the reaction SiFCH3* → CH3* + SiF* on Si-terminated NiSi2(111) / optB88-vdW//rev-vdW-DF2 (remark: the same calculation in rev-vdW-DF2 missed its lab check) / activation barrier relative to the adsorbed reactant: 1.30 eV
the reaction COH* → CO* + H* on Si-terminated TaSi2(10-12) / rev-vdW-DF2 (remark: this method missed its lab check) / activation barrier relative to the adsorbed reactant: 0.47 eV
reaction RuO(dmbd)* → Ru(dmbd)* + O* on Ru(0001), dmbd: 2,3-dimethylbutadiene / rev-vdW-DF2 (remark: this method missed its lab check) / activation barrier relative to the adsorbed reactant: 0.10 eV
decomposition of chemisorbed or physisorbed Ti(CH3)Cl3 to surface-bound Ti(CH2)Cl3 and H on N/Ti-terminated TiN(100) / r2SCAN+rVV10//rev-vdW-DF2 (remark: the same calculation in rev-vdW-DF2 missed its lab check) / activation barrier relative to the adsorbed reactant: 1.42 eV / transition-state energy referenced to the vapour-phase reactant: -2.51 eV
SiBrI2* → SiBrI* + I* on the Si-terminated (10-11) surface of hexagonal MoSi2 / optB88-vdW//rev-vdW-DF2 (remark: the same calculation in rev-vdW-DF2 missed its lab check; the surface itself rearranges) / activation barrier relative to the adsorbed reactant: 0.10 eV
the reaction Al(N(CH3)2)2(Cp)* → Al(N(CH3)2)(Cp)* + N(CH3)2* on Al/Sc-terminated Al3Sc(111) / optB88-vdW//rev-vdW-DF2 (remark: the same calculation in rev-vdW-DF2 missed its lab check) / activation barrier relative to the adsorbed reactant: 0.64 eV / transition-state energy referenced to the vapour-phase reactant: -1.62 eV
*CF2O → *CFO + *F over Co(0001) / optB88-vdW//rev-vdW-DF2 (remark: the same calculation in rev-vdW-DF2 missed its lab check) / activation barrier relative to the adsorbed reactant: 0.05 eV / transition-state energy referenced to the vapour-phase reactant: -0.51 eV
decomposition of surface-bound cyclo[CH(SiI3)CHCHCHCH] to surface cyclopentadienyl and surface SiI3 on NiSi(111) terminated by both Ni and Si / rev-vdW-DF2 (remark: this method missed its lab check) / activation barrier relative to the adsorbed reactant: 0.61 eV / transition-state energy referenced to the vapour-phase reactant: -1.51 eV
the reaction O2* → 2 O* on Ir(211) / optB88-vdW//rev-vdW-DF2 (remark: the same calculation in rev-vdW-DF2 missed its lab check; it probably has a faster way to split; the top lies below the separated reactants or products) / activation barrier relative to the adsorbed reactant: -0.01 eV / transition-state energy referenced to the vapour-phase reactant: -2.58 eV
surface reaction HCl_ad → Cl_ad + H_ad on Mo(110) in the presence of 5.3 preadsorbed C per nm², A = 1.12 nm² / optB88-vdW//rev-vdW-DF2 (remark: the same calculation in rev-vdW-DF2 missed its lab check on clean surfaces' barriers; an adsorbed state may be short-lived; the layer has a lower arrangement that the search missed; the saddle is mainly another motion than the bond's breaking) / activation barrier relative to the adsorbed reactant: 0.04 eV
the reaction Al(N(CH3)2)* → Al* + N(CH3)2* on Al-terminated RuAl(100) / RPBE//rev-vdW-DF2 / activation barrier relative to the adsorbed reactant: 0.84 eV
the reaction ring-C6* → chain-C6* on Rh(111), chain-C6: a chain of bare carbon atoms, ring-C6: a ring of bare carbon atoms / optB88-vdW//rev-vdW-DF2 (remark: the same calculation in rev-vdW-DF2 missed its lab check) / activation barrier relative to the adsorbed reactant: 1.15 eV
reaction Al(acac)(CH3)* → Al(CH3)* + acac* on Al-terminated θ-CuAl2(001), acac: acetylacetonate / RPBE//rev-vdW-DF2 (remark: the surface itself rearranges) / activation barrier relative to the adsorbed reactant: 1.35 eV
Rh(CH3CH(CH2)CH3)(PF3)2* → Rh(PF3)2* + CH3CH(CH2)CH3* on the Al/Rh-terminated RhAl(110) surface / RPBE//rev-vdW-DF2 / activation barrier relative to the adsorbed reactant: 0.65 eV
*CH3C(C)CH2 → *CH3C(C)CH + *H over Ni(111) / rev-vdW-DF2 (remark: this method missed its lab check) / activation barrier relative to the adsorbed reactant: 0.51 eV
the reaction Al(C2H5)2F* → Al(C2H5)F* + C2H5* on Al-terminated Al3Ta(110) / rev-vdW-DF2 (remark: this method missed its lab check; the top lies below the separated reactants or products) / activation barrier relative to the adsorbed reactant: 0.05 eV / transition-state energy referenced to the vapour-phase reactant: -1.69 eV
the reaction SiBr* → Br* + Si* on Si-terminated HfSi(210) (axes b < c < a) / r2SCAN+rVV10//rev-vdW-DF2 (remark: the same calculation in rev-vdW-DF2 missed its lab check) / activation barrier relative to the adsorbed reactant: 0.12 eV
loss of one H atom from adsorbed CNH to the surface, forming CN* and H*, on Si-terminated TiSi2 (C54) (111) / r2SCAN+rVV10//rev-vdW-DF2 (remark: the same calculation in rev-vdW-DF2 missed its lab check; the surface itself rearranges) / activation barrier relative to the adsorbed reactant: 1.07 eV
reaction SiCl* → Cl* + Si* on Si-terminated CoSi2(111) / r2SCAN+rVV10//rev-vdW-DF2 (remark: the same calculation in rev-vdW-DF2 missed its lab check) / activation barrier relative to the adsorbed reactant: 0.96 eV
*CCCHO → *CHCC + *O over Cu(111) / r2SCAN+rVV10//rev-vdW-DF2 (remark: the same calculation in rev-vdW-DF2 missed its lab check) / activation barrier relative to the adsorbed reactant: 1.43 eV
SiCl2F(ads) → SiCl2(ads) + F(ads) on Ni-terminated δ-Ni2Si(100) (axes b < a < c) / RPBE//rev-vdW-DF2 / activation barrier relative to the adsorbed reactant: 1.20 eV
reaction Ni(acac)2* → Ni(CH3C(O)CC(CH3)O)(acac)* + H* on Al/Ni-terminated NiAl(110) precovered with 21.9 Ni per nm², 1.64 nm² cell, acac: acetylacetonate / RPBE//rev-vdW-DF2 (remark: the program warned about an electronic state; the surface itself rearranges; may include the slab's own magnetism) / activation barrier relative to the adsorbed reactant: 1.65 eV
decomposition of chemisorbed or physisorbed CHNCHC to surface-bound CCHNC and H on Co/Si-terminated CoSi(100) / RPBE//rev-vdW-DF2 / activation barrier relative to the adsorbed reactant: 0.87 eV